DFT results

Formula & Case & Method & Remark & Result \\
\hline
a-InGaO (In:Ga = 1:5) & O atom (neighbours Ga at 1.82 Å (which has 4 O), Ga at 1.89 Å (5 O), Ga at 1.89 Å (4 O); 3.89 Å from the defect) at interstitial H (charge -1; as H on metal; nearest metals Ga at 1.6 Å, Ga at 2.3 Å, Ga at 2.4 Å, Ga at 2.9 Å and In at 3.2 Å) & r2SCAN & such values missed their lab check; a learned potential made the glass; usually not the lowest form at this charge & ¹⁷O C_Q 5.75 MHz; asymmetry parameter of the nuclear quadrupole interaction 0.39 \\
a-InGaO (In:Ga = 2:1) & O atom (bonded to 3 In; 3.28 Å from the defect) at an O vacancy (charge +2; the missing O was bonded to 4 In; nearest metals In at 2.3 Å, In at 2.3 Å, In at 2.5 Å, In at 2.7 Å and Ga at 3.8 Å) & HSE06 on r2SCAN geometries & such values missed their lab check; a learned potential made the glass & ¹⁷O C_Q 4.97 MHz \\
amorphous phase of In-Ga-Zn-O with 1:3:6 cation stoichiometry & O atom (bonded to 1 In, 1 Ga and 2 Zn; 3.32 Å from the defect) at an O vacancy (charge +2; the missing O was bonded to 1 In and 3 Zn; nearest metals Zn at 2.2 Å, Zn at 2.2 Å, Zn at 2.3 Å, In at 2.4 Å and Zn at 3.0 Å) & r2SCAN & such values missed their lab check; a learned potential made the glass; includes a lasting rearrangement of the glass & ¹⁷O C_Q 2.10 MHz; asymmetry parameter of the nuclear quadrupole interaction 0.61 \\
amorphous phase of In-Ga-Zn-O with 1:1:4 cation stoichiometry & O atom (bonded to 1 Ga and 2 Zn; to 1 Ga and 3 Zn without the defect; 2.70 Å from the defect) at an O vacancy holding one H (charge +1; as H on metal; the missing O was bonded to 2 Ga and 2 Zn; nearest metals Ga at 1.8 Å, Ga at 1.9 Å, Zn at 2.5 Å, Zn at 2.7 Å and Zn at 3.3 Å) & LAK on r2SCAN geometries & such values missed their lab check; a learned potential made the glass; includes a lasting rearrangement of the glass & ¹⁷O C_Q 4.30 MHz \\
a-GaZnO (Ga:Zn = 2:1) & O atom (bonded to 3 Ga; 2.76 Å from the defect) at an O vacancy holding one H (charge -1; as H on metal; the missing O was bonded to 2 Ga and 1 Zn; nearest metals Ga at 1.4 Å, Zn at 1.8 Å, Ga at 2.2 Å, Ga at 3.1 Å and Ga at 3.2 Å) & LAK on r2SCAN geometries & such values missed their lab check; a learned potential made the glass; metals trap two of the electrons & ¹⁷O C_Q 5.60 MHz \\
amorphous InGaZnO4 (cooled at 270 K/ps) & O atom (of a hydroxyl; neighbours Zn at 1.97 Å (which has 4 O), Zn at 2.06 Å (4 O), Ga at 2.10 Å (5 O); H at 0.984 Å; 0.98 Å from the defect) at interstitial H (charge +1; as a hydroxyl; nearest metals Zn at 2.3 Å, Zn at 2.5 Å, Ga at 2.7 Å, Ga at 3.0 Å and In at 3.0 Å) & r2SCAN & such values missed their lab check; a learned potential made the glass; the sign means little, as η is near 1 & ¹⁷O C_Q -4.30 MHz; asymmetry parameter of the nuclear quadrupole interaction 0.90 \\
amorphous In-Ga-Zn oxide (In:Ga:Zn = 2:3:1) & O atom (bonded to 2 In and 1 Zn at 1.99 to 2.05 Å), defect-free, quenched sample 4 & HSE06 on r2SCAN geometries & such values missed their lab check; a learned potential made the glass & ¹⁷O C_Q 6.17 MHz \\
amorphous phase of In-Ga-Zn-O with 3:1:1 cation stoichiometry & O atom (bonded to 3 In and 1 Zn; 3.61 Å from the defect) at interstitial H (charge -1; as a hydroxyl; nearest metals Zn at 2.4 Å, In at 2.6 Å, Ga at 2.6 Å, In at 2.7 Å and In at 2.9 Å) & HSE06 on r2SCAN geometries & such values missed their lab check; a learned potential made the glass; metals trap two of the electrons, and in HSE06 such forms are almost never as stable as charge +1; includes a lasting rearrangement of the glass & ¹⁷O C_Q 1.38 MHz \\
amorphous Ga2O3 & O atom (bonded to 3 Ga at 1.84 to 2.17 Å), quenched sample no. 8, free of defects & r2SCAN & such values missed their lab check; a learned potential made the glass & ¹⁷O C_Q 5.19 MHz; asymmetry parameter of the nuclear quadrupole interaction 0.69 \\
a-GaZnO (Ga:Zn = 5:1) & O atom (bonded to 1 Ga and 3 Zn at 1.84 to 2.16 Å), quenched sample no. 6, free of defects & r2SCAN & such values missed their lab check; a learned potential made the glass & ¹⁷O C_Q -2.67 MHz; asymmetry parameter of the nuclear quadrupole interaction 0.82 \\
amorphous In-Ga-Zn oxide (In:Ga:Zn = 3:2:1) & O atom (bonded to 1 In, 2 Ga and 1 Zn; 3.46 Å from the defect) at an O vacancy (charge 0; the missing O was bonded to 1 In and 2 Ga; nearest metals In at 1.7 Å, Ga at 1.8 Å, Ga at 2.6 Å, Ga at 3.1 Å and In at 3.8 Å) & LAK on r2SCAN geometries & such values missed their lab check; a learned potential made the glass & ¹⁷O C_Q -2.03 MHz \\
amorphous In-Ga oxide (In:Ga = 1:2) & O atom (neighbours Ga at 1.88 Å (which has 5 O), In at 2.06 Å (6 O), In at 2.17 Å (6 O); 3.12 Å from the defect) at an O vacancy (charge 0; the missing O was bonded to 3 Ga; nearest metals Ga at 1.5 Å, Ga at 1.5 Å, Ga at 2.4 Å, Ga at 3.0 Å and Ga at 3.0 Å) & LAK on r2SCAN geometries & such values missed their lab check; a learned potential made the glass & ¹⁷O C_Q 3.24 MHz; asymmetry parameter of the nuclear quadrupole interaction 0.40 \\
amorphous phase of In-Ga-Zn-O with 2:1:3 cation stoichiometry & O atom (bonded to 2 Ga and 1 Zn at 1.82 to 2.00 Å), quenched sample no. 5, free of defects & r2SCAN & such values missed their lab check; a learned potential made the glass & ¹⁷O C_Q 4.28 MHz; asymmetry parameter of the nuclear quadrupole interaction 0.30 \\
a-InGaO (In:Ga = 3:1) & O atom (bonded to 2 In and 2 Ga; 2.92 Å from the defect) at an O vacancy (charge 0; the missing O was bonded to 3 In; nearest metals In at 1.6 Å, In at 2.2 Å, In at 2.6 Å, In at 2.8 Å and Ga at 3.0 Å) & LAK on r2SCAN geometries & such values missed their lab check; a learned potential made the glass & ¹⁷O C_Q 3.18 MHz \\
amorphous phase of In-Ga-Zn-O with 1:4:1 cation stoichiometry & O atom (bonded to 1 In, 1 Ga and 2 Zn; 3.26 Å from the defect) at an O vacancy (charge 0; the missing O was bonded to 3 Ga; nearest metals Ga at 1.2 Å, Ga at 1.7 Å, Ga at 3.0 Å, Zn at 3.1 Å and Ga at 3.5 Å) & HSE06 on r2SCAN geometries & such values missed their lab check; a learned potential made the glass & ¹⁷O C_Q 3.89 MHz \\
amorphous phase of In-Ga-Zn-O with 5:1:6 cation stoichiometry & O atom (bonded to 1 In, 1 Ga and 1 Zn; 3.77 Å from the defect) at an O vacancy (charge 0; the missing O was bonded to 2 In and 2 Zn; nearest metals In at 1.8 Å, In at 1.9 Å, Zn at 2.0 Å, Zn at 2.6 Å and Ga at 3.7 Å) & LAK on r2SCAN geometries & such values missed their lab check; a learned potential made the glass & ¹⁷O C_Q 3.59 MHz \\